Calculated properties

TiAu<sub>2</sub>Ag<sub>6</sub> [P-1], keeping the MnAu<sub>2</sub>Ag<sub>6</sub> lattice
functional: r2SCAN
DOS within ~0.2 eV of E<sub>F</sub>: 0.462 states/eV per atom

SrCu<sub>3</sub>InSe<sub>4</sub> [Ama2]
functional: PBEsol
theoretical direct band gap: 0.619 eV

post-perovskite MgGeO3 [Cmcm], -0.5% biaxial strain in the (001) plane
functional: r2SCAN
distance from germanium to the furthest atom in its first coordination sphere: 1.905 Å
relative change in the (001) interplanar spacing: 0.215 %

CsRb<sub>2</sub>RhO<sub>4</sub> [I-4m2], [001] axis strained uniaxially by -2%
functional: HSE06
unit-cell parameter a: 6.623 Å
c-axis lattice parameter: 7.614 Å
ρ: 4.682 g/cm3
average nearest-neighbor distance: 2.269 Å
min. O–1NN distance: 1.837 Å
distance from oxygen to the furthest atom in its first coordination sphere: 1.837 Å

Sb<sub>2</sub>Te<sub>3</sub> [P-3m1], [1-100] axis strained uniaxially by +2%
functional: GW (G₀W₀@r2SCAN)
remark: doubtful
theoretical direct band gap: 0.553 eV

Ta3PdPt2 [P4/mmm]
functional: SOGGA11
V/N: 16.4 Å3/atom

8H-SiC [P63mc], +3.6% shear strain between [11-20] and [1-100]
functional: PBEsol
theoretical direct band gap: 2.623 eV
measured: unstrained SiC (3C, F-43m): smallest direct gap 6.0 eV (298 K)

NpGa<sub>3</sub> [P4/mmm], [110] axis strained uniaxially by +1.5%
functional: PBEsol
remark: not the ground state
total magnetic moment per atom: 0.00 Bohr magnetons per atom

In3GaP2As2 [C2]
functional: LDA
remark: doubtful: it includes the strain energy of another functional's geometry
energy relative to the Amm2 ordering: 1.241 meV atom⁻¹

S [C2/c]
functional: rev-vdW-DF2
harmonic average of the effective mass of holes over crystal directions: 1.901 m0

Sc2In2AlN5 [R-3m], R-3m order with 25% unlike pairs
functional: HSE06
theoretical band gap: 2.93 eV

Ru4Al [I4/m]
functional: AM05
DOS within ~0.2 eV of E<sub>F</sub>: 1.221 states/eV per atom

WCoFe<sub>6</sub> [Fmmm]
functional: PBEsol
remark: doubtful
DOS within ~0.2 eV of E<sub>F</sub>: 1.349 states/eV per atom
spin polarization near E<sub>F</sub>: -15.70 %
largest single-site spin moment (m<sub>max</sub>): 0.932 μB

Cs<sub>5</sub>AuO<sub>2</sub>Te [P4/mmm]
functional: ωB97X
theoretical band gap: 6.22 eV

In<sub>2</sub>CO [R-3m]
functional: r2SCAN
V/N: 14.8 Å3/atom

InSbSSe<sub>2</sub> [P3m1], [11-20] axis strained uniaxially by +1%
functional: PET-OMAD-S+D3(BJ) (machine-learned potential)
V/N: 23.6 Å3/atom

PdNiSn<sub>2</sub> [P4mm]
functional: PBEsol
V/N: 17.5 Å3/atom

SrTaNiAs2 [I-4m2]
functional: r2SCAN
DOS within ~0.2 eV of E<sub>F</sub>: 0.741 states/eV per atom
G<sub>VRH</sub>: 27.00 GPa
Hill Young's modulus E<sub>H</sub>: 72.70 GPa
C11: 137.1 GPa
C12: 62.38 GPa
C13: 54.22 GPa

In<sub>2</sub>CS [I-42d], [110] axis strained uniaxially by +1.5%
functional: r2SCAN
harmonic average of the effective mass of holes over crystal directions: 0.213 m0
median optical excitation energy: 4.985 eV
ΔE vs. the undeformed cell: 1.408 meV atom⁻¹
uniaxial stress σ (positive in tension): 1.492 GPa

ordered HgSe<sub>0.5</sub>Te<sub>0.5</sub> [C2]
functional: SevenNet-l3i5+D3(BJ) (machine-learned potential)
energy relative to the I-42m ordering: 0.649 meV atom⁻¹

Ge<sub>3</sub>Cl<sub>2</sub>Br<sub>4</sub> [P-3m1]
functional: r2SCAN+rVV10
ρ: 4.035 g/cm3
average nearest-neighbor distance: 2.753 Å
unit-cell parameter a: 3.953 Å
c-axis lattice parameter: 18.50 Å
average distance from the Ge site to its 6 nearest neighbors: 2.767 Å

In<sub>2</sub>HfZrF<sub>10</sub> [Cm]
functional: PBEsol
V/N: 21.0 Å3/atom

Y<sub>2</sub>PtZn [P4/mmm]
functional: HSE06
θ<sub>D</sub> from the mean sound velocity: 263.0 K

TiMnCo6 [P4/mmm], +1.5% biaxial strain in the (001) plane
functional: PET-OMat-S (machine-learned potential)
V/N: 11.0 Å3/atom